First-principles data

TASK predicts that interstitial hydrogen near the interface between amorphous HfO₂ and the underlying amorphous SiO₂ (on the a-SiO₂ side, 2.3 Å from interface 2, bonds: 1 O at charge +1, 1 Si at charge -1) (remark: one site in one model; a metastable level in HSE06; includes a wider rearrangement of the stack; the H stays a proton, with its electrons on the stack's own atoms; its depth differs with its charge; the same calculation in HSE06 missed its lab check) has a transition level above valence band of amorphous HfO2 (+1/0) of 4.93 eV. HISS gives interstitial hydrogen near the interface between amorphous HfO₂ and the underlying amorphous Al₂O₃ (on the a-HfO₂ side, 2.3 Å from interface 2, bonds: 1 O at charge +1, 2 Hf at charge -1) (remark: one site in one model; its depth differs with its charge; the same calculation in HSE06 missed its lab check) a transition level above valence band of amorphous HfO2 (+1/-1) of 4.38 eV. HSE gives a missing Si atom close to the HfO₂/Si(001) heterointerface (0.3 Å into the Si from interface 1, the upper (001) face of Si against HfO2, at a site bonded to 2 O + 2 Si) (remark: one site in one model; one charge is only metastable; includes a wider rearrangement of the stack; not converged with the cell's size; this method missed its lab check) a transition level above valence band of amorphous HfO2 (-2/-3) of 3.74 eV and a transition level below conduction band of amorphous HfO2 (-2/-3) of 1.81 eV. HSE gives O vacancy near the amorphous HfO₂/amorphous InGa₃Zn₂O₈ interface (d = 2.6 Å from interface 2 into a-InGa₃Zn₂O₈, first shell 1 Ga / 1 In / 1 Zn) (remark: one site in one model; one charge is only metastable; the glass itself may hold the carrier; not converged with the cell's size; a lower structure may be missing; this method missed its lab check) a transition level above valence band of amorphous HfO2 (+2/0) of 2.84 eV and a transition level below conduction band of amorphous HfO2 (+2/0) of 2.71 eV.